## HfPt2S5Se [P3m1]
r²SCAN+D3(BJ) results
volume per atom: 20.1 Å³ per atom

## CaSn2 [P-3m1]
DFT-LDA results
second-order elastic constant C$_{44}$: 28.70 GPa
ν$_{H}$: 0.314
longitudinal sound velocity v$_{l}$ (polycrystalline): 3.550 km/s
v$_{t}$ (polycrystal): 1.848 km/s
Debye temperature from elastic wave velocities: 201.8 K

## CdGeP$_{2}$ chalcopyrite, under uniaxial strain of -1% in the [001] direction
DFT (PBEsol) results
strain energy E$_{s}$: 0.399 meV atom⁻¹
uniaxial stress (tension positive): -0.571 GPa

## CuMn$_{2}$InS$_{4}$ [I-42m, no. 121]
B3LYP results
computed smallest valence-to-conduction band gap at the same k-point: 2.594 eV
G$_{H}$: 23.34 GPa
polycrystalline Young's modulus (Hill): 61.55 GPa
max. atomic spin moment m$_{s}$: 4.397 μB
ν$_{H}$: 0.319
longitudinal sound velocity v$_{l}$ (polycrystalline): 4.800 km/s

## CdZn4O2Te3 [R3m]
DFT (PBEsol) results
lowest Γ-point phonon frequency excluding acoustic modes (imaginary reported as negative): -118.2 cm^-1

## AgSn2Br5 [C2/c]
HSE06 hybrid DFT results
computed smallest valence-to-conduction band gap at the same k-point: 3.303 eV

## WMoTaC3 [P-6]
PET-OMat-S (machine-learned potential) results
G$_{H}$: 207.3 GPa
polycrystalline Young's modulus (Hill): 514.0 GPa
second-order elastic constant C$_{11}$: 580.3 GPa
second-order elastic constant C$_{12}$: 180.3 GPa
second-order elastic constant C$_{13}$: 168.8 GPa
second-order elastic constant C$_{33}$: 791.4 GPa

## SnZrBr$_{6}$ [R-3, no. 148]
AM05 results
harmonic average of the effective mass of holes over crystal directions: 1.423 m₀
G$_{H}$: 9.10 GPa
polycrystalline Young's modulus (Hill): 21.35 GPa
second-order elastic constant C$_{11}$: 20.52 GPa
second-order elastic constant C$_{12}$: 0.62 GPa

## Nb3Si2 [P4/mbm]
rMS-RPBEl results
density of states within about 0.4 eV of the Fermi energy: 0.564 states/eV per atom

## Li$_{2}$CaMgCl$_{6}$ [R3, no. 146]
HSE06 hybrid DFT results
computed band gap: 7.09 eV

## LiGaSn [Fmmm, no. 69]
DFT (PBEsol) results
lowest Γ-point phonon frequency excluding acoustic modes (imaginary reported as negative): 59.07 cm^-1
electron-phonon coupling constant λ: 0.670
electron MFP at 300 K: 6.047 nm

## Pb$_{5}$SnS$_{4}$Se$_{2}$ [P-3m1, no. 164]
r²SCAN+rVV10 results
remark: doubtful
effective mass of electrons: 0.14 m₀

## Hg$_{2}$CdSeTe$_{2}$ [Cm, no. 8]
PET-OMat-S (machine-learned potential) results
remark: without LO-TO splitting
highest Γ-point phonon frequency: 162 cm^-1

## PdNiSn$_{4}$ [R-3m, no. 166]
DFT (PBEsol) results
incompressibility: 94 GPa

## SnTe2 [P-3m1]
BEEF-vdW results
density of states within about 0.2 eV of the Fermi energy: 0.627 states/eV per atom
avg. Fermi velocity v$_{F}$: 7.965 10⁵ m/s

## Nb$_{2}$PdSi$_{2}$ [Immm, no. 71]
HSE06 hybrid DFT results
ΔH$_{f}$: -0.80 eV/atom

## HfAuIn [P4/nmm, no. 129]
rSCAN results
density of states within about 0.2 eV of the Fermi energy: 0.332 states/eV per atom

## NbTi2 [Fd-3m]
mBEEF results
density of states within about 0.2 eV of the Fermi energy: 1.293 states/eV per atom
spin polarisation near the Fermi level: -2.48 %
max. atomic spin moment m$_{s}$: 0.776 μB

## CoSi [Pnma, no. 62]
optB88-vdW results
density of states within about 0.2 eV of the Fermi energy: 0.631 states/eV per atom

## NaBaCaAgBr$_{6}$ [R3, no. 146]
DFT (PBEsol) results
remark: doubtful: the cell and its end members may not have kept one structure
excess enthalpy over a mechanical mixture of R3 NaCa$_{2}$AgBr$_{6}$ and R3 NaBa$_{2}$AgBr$_{6}$: 5.790 meV atom⁻¹

## InAl2Ga2As5 [Imm2]
HSE06 hybrid DFT results
computed band gap: 1.61 eV

## BaZnGa$_{3}$ [I4mm, no. 107]
r²SCAN+SOC results
density of states within about 0.2 eV of the Fermi energy: 0.369 states/eV per atom

## Ca$_{6}$Bi$_{3}$IBr$_{2}$ [C2/m, no. 12]
r2SCAN meta-GGA results
average distance from the Ca site to its 6 nearest neighbors: 3.248 angstrom

## ZrCuSn [P63mc]
DFT-LDA results
density of states within about 0.2 eV of the Fermi energy: 0.404 states/eV per atom